According to r2SCAN, Zr$_{6}$Si$_{11}$ (space group Amm2) has a heat of formation of -0.55 eV/atom.

At the r2SCAN level, In$_{2}$O$_{5}$C (space group Pbam) shows a heat of formation of -1.56 eV/atom.